* ordered WS₁.₅Se₀.₅ (space group Imm2), Se(W)× (next to 4 S and 2 Se), 24-atom simulation cell, with respect to the elemental phases: r2SCAN+rVV10+SOC (remark: doubtful: it includes the strain energy of another functional's geometry) formation energy E_f 6.17 eV
* Cd₅MgS₂Te₄ (space group P1), Mg(Cd)× (site 3 of 5), 24-atom simulation cell, with respect to the elemental phases: r2SCAN meta-GGA formation energy E_f -1.16 eV
* Ba₂Br₆Sr (space group P31m), Srᵢ×, 27-atom simulation cell, with respect to the elemental phases: DFT (PBEsol) (remark: doubtful) formation energy E_f 2.23 eV
* CuGe₄Pt₃Y₂ (space group P4̄m2), V(Ge)× (site 1 of 3), 30-atom simulation cell, with respect to the elemental phases: MACE-MPA-0 (machine-learned potential) formation energy E_f 0.91 eV
* BiN₂STi₄ (space group P6̄m2), V(Ti)× (site 2 of 2), 32-atom simulation cell, with respect to the elemental phases: HSE06 hybrid DFT (remark: doubtful: it includes the strain energy of another functional's geometry) formation energy E_f 1.86 eV
* Ge₄SeSn₂Te₅ (space group Pm), Snᵢ×, 48-atom simulation cell, with respect to the elemental phases: HSE06 hybrid DFT (remark: doubtful: it includes the strain energy of another functional's geometry) formation energy E_f 1.06 eV
* LaRu₂Si₂Sr (space group P4mm), Ru(La)×, 24-atom simulation cell, with respect to the elemental phases: HSE06 hybrid DFT (remark: doubtful: it includes the strain energy of another functional's geometry) formation energy E_f 4.25 eV
* ordered InAs₀.₄Sb₀.₆ (space group C2/m), Oᵢ×, 30-atom simulation cell, with respect to the elemental phases: MACE-MPA-0 (machine-learned potential) formation energy E_f -1.93 eV
* LaInO₃ (lanthanum indate) (space group P2₁/m), V(O)× (site 3 of 3), 30-atom simulation cell, with respect to the elemental phases: r2SCAN+D3(BJ)-ATM (remark: doubtful: it includes the strain energy of another functional's geometry) formation energy E_f 4.16 eV
* GaMgN₃Sn (space group Cc), Ga(Sn)×, 36-atom simulation cell, with respect to the elemental phases: r2SCAN meta-GGA formation energy E_f 0.65 eV
* MoS₇SeW₃ (space group Pm), W(S)× (site 5 of 7), 24-atom simulation cell, with respect to the elemental phases: DFT (PBEsol) (remark: doubtful: it includes the strain energy of another functional's geometry) formation energy E_f 6.66 eV
* Nb6FeSn2 (space group P31m), neutral Nb vacancy (13-fold site), 27-atom cell, from the pure elements: HSE06 hybrid DFT (remark: doubtful: it includes the strain energy of another functional's geometry) formation energy E_f 2.15 eV
* B₂CrGaO₆ (space group R3̄), V(B)×, 40-atom simulation cell, with respect to the elemental phases: mBEEF (remark: doubtful: it includes the strain energy of another functional's geometry) formation energy E_f 8.74 eV
* AlN₃ScY (space group P3m1), V(N)× (site 2 of 6), 48-atom simulation cell, with respect to the elemental phases: SevenNet-l3i5 (machine-learned potential) formation energy E_f 2.55 eV
* CoCuMgO₄ (space group Imma), V(O)× (3-fold site), 28-atom simulation cell, with respect to the elemental phases: DFT (PBEsol) (remark: doubtful) formation energy E_f 2.95 eV
* Al₃Ga₄Sb₇ (space group P1), Al(Ga)× (site 2 of 2), 28-atom simulation cell, with respect to the elemental phases: HSE06 hybrid DFT (remark: doubtful: it includes the strain energy of another functional's geometry) formation energy E_f -0.06 eV